{"formula": "intermetallic Ba5Mg", "sg": "P4/mmm, No. 123", "xc": "HISS", "aggregate shear-wave velocity V_S [km s⁻¹]": 1.428, "Debye temperature (elastic) [K]": 120.1}
{"formula": "cadmium manganese silicide CdMnSi", "sg": "P4/nmm, No. 129", "case": "at the lattice parameters of MgMnSi", "xc": "r²SCAN", "aggregate shear-wave velocity V_S [km s⁻¹]": 2.505, "Debye temperature (elastic) [K]": 329.1}
{"formula": "Pb4SSeTe2", "sg": "Fmmm", "xc": "GFN1-xTB (tight binding)", "aggregate shear-wave velocity V_S [km s⁻¹]": 2.289, "Debye temperature (elastic) [K]": 252.9}
{"formula": "FeGa2Al6", "sg": "P-62m", "xc": "HSE06", "aggregate shear-wave velocity V_S [km s⁻¹]": 2.928, "Debye temperature (elastic) [K]": 389.5}
{"formula": "ZrPt5Co2", "sg": "I4/mmm", "xc": "PBEsol", "aggregate shear-wave velocity V_S [km s⁻¹]": 2.505, "Debye temperature (elastic) [K]": 342.0}
{"formula": "lithium niobium sulfide Li3Nb2S11", "sg": "C2/c, No. 15", "xc": "PBEsol", "aggregate shear-wave velocity V_S [km s⁻¹]": 1.535, "Debye temperature (elastic) [K]": 180.9}
{"formula": "ordered MgS0.2Se0.8", "sg": "Immm, No. 71", "xc": "PBEsol", "aggregate shear-wave velocity V_S [km s⁻¹]": 3.412, "Debye temperature (elastic) [K]": 416.6}
{"formula": "Br2 Fe2 O4 Sr3", "sg": "I4/mmm, No. 139", "xc": "PBEsol", "aggregate shear-wave velocity V_S [km s⁻¹]": 2.398, "Debye temperature (elastic) [K]": 305.6}
{"formula": "scandium cobalt arsenide Sc2CoAs", "sg": "Amm2, No. 38", "xc": "PBEsol", "aggregate shear-wave velocity V_S [km s⁻¹]": 3.201, "Debye temperature (elastic) [K]": 414.4}
{"formula": "intermetallic MnIr2Al4", "sg": "R-3m, No. 166", "xc": "r²SCAN", "aggregate shear-wave velocity V_S [km s⁻¹]": 3.131, "Debye temperature (elastic) [K]": 422.1}
{"formula": "TaMnPd6", "sg": "P4/mmm", "case": "at 10 GPa", "xc": "HSE06", "aggregate shear-wave velocity V_S [km s⁻¹]": 2.890, "Debye temperature (elastic) [K]": 395.0}
{"formula": "CaSnS2", "sg": "Fd-3m", "xc": "PET-OMat-S+D3(BJ) (machine-learned potential)", "aggregate shear-wave velocity V_S [km s⁻¹]": 2.906, "Debye temperature (elastic) [K]": 335.1}
{"formula": "manganese cobalt germanide MnCo4Ge6", "sg": "I-42m, No. 121", "xc": "r²SCAN", "aggregate shear-wave velocity V_S [km s⁻¹]": 3.092, "Debye temperature (elastic) [K]": 421.8}
{"formula": "Ge1 Hf1 O8 Sn2", "sg": "Cmmm, No. 65", "xc": "r²SCAN", "aggregate shear-wave velocity V_S [km s⁻¹]": 3.821, "Debye temperature (elastic) [K]": 562.2}
{"formula": "CrAg3Te4", "sg": "Imm2", "xc": "PET-OMat-S (machine-learned potential)", "aggregate shear-wave velocity V_S [km s⁻¹]": 0.848, "Debye temperature (elastic) [K]": 90.76}
{"formula": "GaSiP", "sg": "R3m", "xc": "optB88-vdW", "aggregate shear-wave velocity V_S [km s⁻¹]": 4.002, "Debye temperature (elastic) [K]": 478.6}